Q: What does DFT (PBEsol) give for an Ag1 Co1 Cu2(11-20) slab (R3m) (5.2 Å film)?
A: The specific surface energy is 1.61 J m⁻².

Task: estimate the DFT (PBEsol) result for the (010) surface of Cr4Ni (Fmmm) (3.9 Å film).
Answer: density of electronic states g(E) within roughly 0.2 eV on either side of the Fermi level 1.093 states/eV per atom

Task: estimate the HSE12 result for a neutral V-on-Fe antisite in V2MoFe (P4/mmm) (32-atom cell).
Answer: density of electronic states g(E) within roughly 0.4 eV on either side of the Fermi level 0.321 states/eV per atom

Q: What does WC give for Au4Cu2LiZn2 (C2/m)?
A: The density of electronic states g(E) within roughly 0.4 eV on either side of the Fermi level is 0.265 states/eV per atom.

Task: estimate the DFT (PBEsol) result for the neutral V(Ag) defect (next to 8 Ag and 4 Al) in Ag6 Al1 In1 (P4/mmm) (32-atom cell, from the pure elements).
Answer: E_f 0.85 eV

Task: estimate the r2SCAN meta-GGA result for BaCaMgAu2 (I-4m2).
Answer: density of electronic states g(E) within roughly 0.4 eV on either side of the Fermi level 0.595 states/eV per atom

Q: What does r²SCAN+rVV10 give for the neutral O(i) defect in Cd2 Mg1 O8 Zn5 (Pm) (32-atom cell)?
A: The calculated widest gap in the density of states around E_F is 0.914 eV and the calculated energy of the lowest unoccupied state relative to the highest occupied state is 0.914 eV.

Task: estimate the HSEsol result for a Cd1 Hg1 Mg1 Te3(010) slab (Cm) (9.2 Å film).
Answer: E_vac − E_CBM 3.75 eV

Q: What does r2SCAN meta-GGA give for Au substituting for Pb (next to 2 S, 1 Se and 3 Te) in Pb5SSe2Te2 (Cm) (1 in 15)?
A: The lattice parameter along the a axis is 14.85 Å, the lattice constant b is 4.440 Å, the c-axis lattice parameter is 10.88 Å, the doped-site bond distance d_avg, averaged over the 6 nearest neighbours is 3.096 Å and the relative variation of the volume per atom is -1.756 %.

Q: What does DFT (PBEsol) give for YZn2Al2 (I4/mmm)?
A: The density of electronic states g(E) within roughly 0.4 eV on either side of the Fermi level is 0.278 states/eV per atom.

Q: What does r²SCAN+rVV10 give for Co6 Sc4 Ta1 Zr1 (I4/mmm)?
A: The heat of formation is -0.33 eV per atom.

Q: What does r2SCAN meta-GGA give for the Hg(Al) defect (15-fold site) in Al2 Fe3 Si3 (P-1) (1 in 8)?
A: The lattice parameter along the a axis is 4.576 Å, the lattice constant b is 6.299 Å, the c-axis lattice parameter is 7.486 Å, the doped-site bond distance d_avg, averaged over the 15 nearest neighbours is 2.830 Å and the relative variation of the volume per atom is 1.907 %.